DFT results

According to HSE06, TiCoBi in F-43m, No. 216 has a formation energy of -0.23 eV/atom.
According to r2SCAN, Ti<sub>3</sub>Ru in Immm, No. 71 has a formation energy of -0.44 eV/atom.
According to r2SCAN, Mg3Pt2Ag in P4/mmm has a formation energy of -0.68 eV/atom.
According to MACE-MPA-0+D3(BJ) (machine-learned potential), LuGeNO<sub>2</sub> in Imma, No. 74 has a formation energy of -2.02 eV/atom.